Calculated properties

elemental rhodium (Rh) (Fm$\bar{3}$m, No. 225), unsupported (110) film with a thickness of 1.21 nm, made, 9 atomic layers, with 9.8 H atoms/nm² adsorbed in an ordered layer on the top face / DFT (r2SCAN) (remark: this method missed its lab check on elements' work functions; magnetic here, unlike the bulk, perhaps spuriously) / mean work function φ (upper and lower surfaces) 5.08 eV
monoclinic hafnium(IV) oxide, pair made of a nitrogen dopant on an oxygen site and a tantalum dopant on a hafnium site, charge -1, spin 1/2, on the O site with 4 Hf at a mean 2.20 Å, about C1 symmetry, nucleus: Hf with 7 O at 2.05 to 2.24 Å, 3.44 Å from the atom with the most spin / DD-PBE0 on HSE06 geometries (remark: hardly checked against measurements for such a metal; the isotropic part lacks core polarization) / A$_{iso}$(¹⁷⁷Hf) 19.7 MHz / ¹⁷⁷Hf anisotropic hyperfine parameter b (A∥ = a + 2b) -0.40 MHz
rearranged form of fluorinated β-Ga2O3(010), with terminal F and bridging F, recoil ejection of O from the surface, kick 50° from the outward normal at a random open azimuth to the O atom, which has 3 O-Ga bonds to the surface and lies 1.75 Å below the highest atom, 1.37 nm² cell at 0 K / r²SCAN molecular dynamics (remark: not checked against measurements; it passes close to another atom; from the kinematics of one elastic head-on hit from behind, so not a sputtering threshold) / He ion energy required to give the threshold recoil in a head-on elastic collision 18.5 eV / Ne ion energy required to give the threshold recoil in a head-on elastic collision 12.0 eV / Ar ion energy required to give the threshold recoil in a head-on elastic collision 14.5 eV / Kr ion energy required to give the threshold recoil in a head-on elastic collision 22.0 eV / Xe ion energy required to give the threshold recoil in a head-on elastic collision 30.6 eV / min. e-beam energy for threshold recoil 80.0 keV
amorphous In-Ga-Zn-O (In:Ga:Zn = 3:2:1), O atom (bonded to 2 In and 1 Ga; 3.46 Å from the defect) at interstitial H (charge -1; as a hydroxyl; nearest metals Ga at 2.3 Å, In at 2.3 Å, In at 2.6 Å, In at 2.9 Å and Ga at 2.9 Å) / DFT (r2SCAN) (remark: not checked against measurements; a learned potential made the glass; it may ionize in a larger cell; metals trap two of the electrons, and in HSE06 such forms are almost never as stable as charge +1; without the cell's charged background, about 0.2 eV higher per unit of positive charge; with the core hole its sign may differ) / initial-state O 1s binding energy relative to the average for oxygen in the defect-free film -0.13 eV / initial-state O 1s core-level binding energy shift relative to the same atom in the defect-free structure -0.03 eV
SiO$_{2}$ (amorphous, F coverage 4.1 nm⁻²), etch step (*O)SiF3 + ClF3(g) → *OClF2 + SiF4(g) (ClF3 breaking the last Si-O back bond; once the site has reacted with 1 HF), at the Si that starts bonded to F at 1.56, F at 1.57, F at 1.57 and O at 1.61 Å, whose 1.61 Å bond breaks, 1.45 nm² cell / HSE06-D3(BJ)//r²SCAN+rVV10 (remark: one edge is a state of the slab's back; one patch of a glass that a learned potential made; one site of one small amorphous model; the surface is metastable, as it has a lower form) / position of the slab's lowest empty electronic level after the step and loss of any gaseous product (vacuum level set to zero) -4.96 eV
Ru (P63/mmc), ordered alloy with Pb on 1 of 16 Ru sites, neutral Ru15Pb cell of symmetry P-6m2, in tension along [0001], other stresses relaxed / RPBE (remark: not checked against measurements; earlier instabilities weren't tested; the pure host has one before its peak) / ideal tensile strength σ$_{ideal}$ at the first Cauchy stress maximum 25.4 GPa / critical engineering strain ε$_{c}$ at peak tensile stress 12.5 % / solute-induced relative change in the host's ideal strength in tension -36.1 %
initially bare tetragonal SrTiO3(001), SrO-ended, after replacing 14.9 O per nm² by S, 1.21 nm² cell / r²SCAN+rVV10 (remark: a rebuilt layer, which a real surface needn't reach; the slab may be too thin) / mean Bader charge before the modification, lifted surface Ti bonded to 5 S of the added atoms 2.32 e / ⟨q$_{Bader}$⟩ after modification, lifted surface Ti bonded to 5 added S 1.97 e / initial mean length of the Ti–O back bonds that survive modification, for surface Ti that ends up lifted and bonded to 5 added S 1.948 Å / mean d(Ti–O) of intact back bonds after modification (lifted surface Ti bearing 5 added S) 1.839 Å
wurtzite gallium mononitride, pair made of an aluminum dopant on a gallium site and an iron dopant on a gallium site, charge 0, spin 5/2, about C1 symmetry, nucleus: Ga with 4 N at 1.95 Å, 3.2 Å from the atom with the most spin / PBEsol on HSE06 geometries / ⁶⁹Ga quadrupole coupling constant -2.22 MHz / Voronoi atomic spin population ρ 0.014 electrons
interstitial O in amorphous In-Ga-Zn oxide (In:Ga:Zn = 1:1:2), mean over sites / HISS + transition-state theory with r²SCAN prefactors (remark: a learned potential made the glass; not checked against measurements; it may sooner change its charge at some sites; a lower hop is often missed) / log10 Γ for the lowest-barrier hop of the extra oxide ion, Γ in s⁻¹, q = -2, 100 °C 0.2 / log10 Γ for the lowest-barrier hop of the extra oxide ion, Γ in s⁻¹, q = -2, 250 °C 4.0 / log10 Γ for the lowest-barrier hop of the extra oxide ion, Γ in s⁻¹, q = -2, 400 °C 6.1
amorphous Ga-Zn oxide (Ga:Zn = 2:1), Ga atom (bonded to 4 O; 3.73 Å from the defect) (the higher in coupling of 2 such) at an O vacancy holding one H (charge -1; as H on metal; the missing O was bonded to 3 Ga; nearest metals Ga at 1.6 Å, Ga at 1.7 Å, Ga at 2.2 Å, Zn at 3.3 Å and Ga at 3.5 Å) / LAK on r²SCAN geometries (remark: such values missed their lab check; a learned potential made the glass; metals trap two of the electrons) / quadrupole interaction constant C_Q of the ⁷¹Ga nucleus 26.9 MHz
bare (001) surface of C54-TiSi$_{2}$, O atom (bonded to C, and to Ti of the surface) of intact adsorbed COS, coverage 0.64 per nm² / PBEsol ΔSCF on r²SCAN+rVV10 geometries (remark: its lab check passed, but had no case like this; the thin slab distorts; the surface is metastable, as it has a lower form; partly dissociated, with a bond stretched by over 18%) / O 1s core-level binding energy (CLBE, Fermi-level reference, aligned to one measured peak) 531.01 eV
α-Al2O3 (R-3c), Au on Al's site, charge 0, spin 1, about C3 symmetry, nucleus: Al with 6 O at 1.86 to 2.00 Å, 2.74 Å from the atom with the most spin / hybrid DFT (HSE06) / ²⁷Al quadrupolar coupling constant 3.62 MHz / η$_{EFG}$ 0.00 / Voronoi atomic spin population ρ -0.004 electrons / atomic s spin population ρ$_{s}$ (PAW sphere) -0.001 electrons / p-projected spin magnetization within the atom's PAW sphere -0.002 electrons / d-orbital spin population in the atom's PAW sphere -0.001 electrons